crystal & space group & measured & theory & result \\
\hline
carbon nitride & Cmcm, No. 63 & C3N4 (cubic (c-C3N4), primitive): density = 2.62 g/cm³ (X-ray density, recovered to ambient, X-ray diffraction) & r2SCAN+rVV10 & ρ 2.28 g/cc; decomposition energy ΔE$_d$ (compound minus competing phases) 285 meV per atom; cohesive energy per atom 5.79 eV per atom \\
Be$_4$IBrF$_6$ & Cm, No. 8 & - & DFT (PBE) & ρ 2.64 g/cc; decomposition energy ΔE$_d$ (compound minus competing phases) 29 meV per atom; cohesive energy per atom 4.66 eV per atom \\
Ca$_2$PtSiI & R3m, No. 160 & - & r2SCAN meta-GGA & ρ 5.44 g/cc; decomposition energy ΔE$_d$ (compound minus competing phases) -51 meV per atom; cohesive energy per atom 4.46 eV per atom; electronic DOS g(E$_F$) 0.37 per eV per atom \\
BaRhH$_8$ & Fm$\bar{3}$m, No. 225 & - & r2SCAN meta-GGA & ρ 4.61 g/cc; decomposition energy ΔE$_d$ (compound minus competing phases) 184 meV per atom; cohesive energy per atom 2.80 eV per atom; electronic DOS g(E$_F$) 0.09 per eV per atom \\
NaLiPo & P4/nmm, No. 129 & - & r2SCAN+rVV10 & ρ 5.00 g/cc; cohesive energy per atom 2.73 eV per atom \\
MnCuSb & F-43m & - & r2SCAN meta-GGA & ρ 7.08 g/cc; decomposition energy ΔE$_d$ (compound minus competing phases) 28 meV per atom; cohesive energy per atom 3.35 eV per atom; electronic DOS g(E$_F$) 0.07 per eV per atom \\
CsNb$_2$HO$_5$ & P4$_1$, No. 76 & - & r2SCAN meta-GGA & ρ 4.66 g/cc; decomposition energy ΔE$_d$ (compound minus competing phases) 37 meV per atom; cohesive energy per atom 5.78 eV per atom \\
Na$_5$PrW$_4$O$_{16}$ & I4$_1$/a, No. 88 & - & r2SCAN meta-GGA & ρ 5.54 g/cc; decomposition energy ΔE$_d$ (compound minus competing phases) 21 meV per atom \\
AgAsSe2 & R-3m & - & DFT (PBE) & ρ 6.48 g/cc; decomposition energy ΔE$_d$ (compound minus competing phases) 42 meV per atom; cohesive energy per atom 2.76 eV per atom; electronic DOS g(E$_F$) 0.07 per eV per atom \\
Y$_8$C$_3$I$_9$ & C2/m, No. 12 & - & r2SCAN+rVV10 & ρ 5.46 g/cc; decomposition energy ΔE$_d$ (compound minus competing phases) 1 meV per atom; cohesive energy per atom 4.83 eV per atom; electronic DOS g(E$_F$) 0.28 per eV per atom \\
SrCa$_3$Pd & R3m, No. 160 & - & r2SCAN meta-GGA & ρ 2.67 g/cc; cohesive energy per atom 2.67 eV per atom \\
WReTe$_2$ & P$\bar{6}$, No. 174 & - & r2SCAN+rVV10 & ρ 9.62 g/cc; decomposition energy ΔE$_d$ (compound minus competing phases) 74 meV per atom; cohesive energy per atom 5.40 eV per atom; electronic DOS g(E$_F$) 0.34 per eV per atom \\
GaGeP & P3m1, No. 156 & - & r2SCAN meta-GGA & ρ 4.54 g/cc; cohesive energy per atom 3.68 eV per atom \\
cesium strontium iodide & Cmcm, No. 63 & CsSrI3 (Cmcm): density = 4.25 g/cm³ (single crystal, Eu-doped) & r2SCAN+rVV10 & ρ 4.29 g/cc; decomposition energy ΔE$_d$ (compound minus competing phases) 0 meV per atom; cohesive energy per atom 3.33 eV per atom \\
Li2Zn3Al & P63/mmc & - & r2SCAN meta-GGA & ρ 4.15 g/cc; decomposition energy ΔE$_d$ (compound minus competing phases) 12 meV per atom; cohesive energy per atom 2.04 eV per atom; electronic DOS g(E$_F$) 0.30 per eV per atom \\
Ta$_2$MoS$_6$ & P$\bar{6}$2m, No. 189 & - & r2SCAN meta-GGA & ρ 5.49 g/cc; decomposition energy ΔE$_d$ (compound minus competing phases) 29 meV per atom; cohesive energy per atom 5.46 eV per atom; electronic DOS g(E$_F$) 0.56 per eV per atom \\
Tl$_4$AuI$_3$ & Im$\bar{3}$m, No. 229 & - & r2SCAN+rVV10 & ρ 8.57 g/cc; cohesive energy per atom 2.61 eV per atom \\
zirconium tetrabromide & I4/mmm, No. 139 & ZrBr4 (Pa-3): cohesive energy = 3.75 eV per atom (heats of formation); ZrBr4 (phase not stated): density = 3.98 g/cm³ (cubic) & r2SCAN+rVV10 & ρ 4.37 g/cc; decomposition energy ΔE$_d$ (compound minus competing phases) 160 meV per atom; cohesive energy per atom 3.80 eV per atom \\
Pd3Si & R-3c & Pd3Si (Fe3C type, Pnma): density = 10.12 g/cm³ & r2SCAN meta-GGA & ρ 10.03 g/cc; decomposition energy ΔE$_d$ (compound minus competing phases) 100 meV per atom; cohesive energy per atom 4.75 eV per atom; electronic DOS g(E$_F$) 0.11 per eV per atom \\
PbAs2Te4 & R-3m & - & r2SCAN+rVV10 & ρ 6.84 g/cc; cohesive energy per atom 2.85 eV per atom \\
potassium iodate & Cc, No. 9 & KIO3 (P1): density = 3930 kg/m³ (305 K) & r2SCAN+rVV10 & ρ 4.15 g/cc; cohesive energy per atom 3.23 eV per atom \\
Mg$_2$Cd & I4/mmm, No. 139 & - & DFT (PBEsol) & ρ 4.17 g/cc; electronic DOS g(E$_F$) 0.36 per eV per atom \\
NbCrSi & P$\bar{6}$2m, No. 189 & density = 6.6 g/cm³ (Fe2P type, direct density measurement) & DFT (PBE) & ρ 6.80 g/cc; decomposition energy ΔE$_d$ (compound minus competing phases) 19 meV per atom; cohesive energy per atom 5.73 eV per atom; electronic DOS g(E$_F$) 0.58 per eV per atom \\
Na$_2$AgPb & F$\bar{4}$3m, No. 216 & - & DFT (PBEsol) & ρ 6.53 g/cc; electronic DOS g(E$_F$) 0.37 per eV per atom \\